Calculated properties

We ran derived from DFT (r²SCAN) on Ca3N2 (space group Ia-3) and found that its band gap of the r2SCAN run from which G0W0 starts is 1.54 eV.
We ran r2SCAN meta-GGA on Ru$_{2}$Si(210) surface (space group #62) and found that its work function is 4.87 eV.